Simulation summary

WTaS$_2$Te$_2$ in P3m1, trigonal was studied in rVV10, where its total density of states (TDOS) at E$_F$ equals 0.790 states/eV per atom.

Within PBEsol, Sc$_2$FeO$_3$S in P$\bar{6}$m2, hexagonal (magnetic moments reversed on every other (10$\bar{1}$0) plane) is found to have a magnetization M of 0.00 μB/atom.

A 2D slab of niobium(IV) selenide (NbSe$_2$) (strained -0.5% along both in-plane axes) was studied in r²SCAN, where its density of states within about 0.2 eV of the Fermi energy equals 0.915 states/eV per atom, its strain energy per atom equals 0.789 meV/atom and its mean in-plane 2D stress (positive = tensile) equals -0.664 N/m.

Pb$_2$BiPS$_6$ in C2/m, monoclinic was studied in PET-OMat-S (machine-learned potential), where its ΔE$_f$ equals -0.14 eV atom⁻¹.

Within MACE-MPA-0 (machine-learned potential), Cd$_3$In$_2$SiO$_8$ in Cm, monoclinic (+2% biaxial strain parallel to (100)) is found to have a strain energy per atom of 4.742 meV/atom and a ⟨σ$_∥$⟩ (tension positive) of 2.682 GPa.

Within r²SCAN, ordered Zr$_{0.5}$Ti$_{4.5}$Ge$_3$ in Amm2, orthorhombic (at p = 6 GPa) is found to have an a-axis lattice constant of 5.149 Å, a b lattice parameter of 13.19 Å, a unit-cell parameter c of 7.423 Å, a theoretical density of 6.310 g/cc, an avg. NN distance r$_{NN}$ of 2.567 Å and a distance from germanium to the closest atom in its first coordination shell of 2.543 Å.

Within PBE+D3(BJ), TiSnS$_2$Se$_2$ in P3m1, trigonal (in the HfSnS$_2$Se$_2$ lattice) (remark: doubtful: the gap is so narrow that the bands may be inverted) is found to have an electron effective mass of 0.68 mₑ.

Within SevenNet-l3i5 (machine-learned potential), CdIn$_2$Se$_2$Te$_2$ in C2, monoclinic (uniaxial [100] strain of -1.5%) is found to have a strain energy per atom of 1.058 meV/atom and a σ$_{uniaxial}$ (tensile > 0) of -0.676 GPa.